Calculated properties

formula; case; method; remark; O 1s binding energy shift in the initial-state approximation, relative to the O mean in the pristine film [eV]; initial-state contribution to the O 1s binding energy shift, referenced to the same atom with no defect present [eV]
melt-quenched amorphous InGaZnO₄ (quench rate 270 K/ps); "O atom (bonded to 2 In and 1 Ga; to 3 In and 1 Ga without the defect; 3.39 Å from the defect) at interstitial H (charge +1; as a hydroxyl; nearest metals Ga at 2.5 Å, In at 2.7 Å, Zn at 3.0 Å, In at 3.2 Å and Ga at 3.6 Å)"; r²SCAN; "not checked against measurements; a learned potential made the glass; without the cell's charged background, about 0.2 eV higher per unit of positive charge; with the core hole its sign may differ"; -0.31; -0.12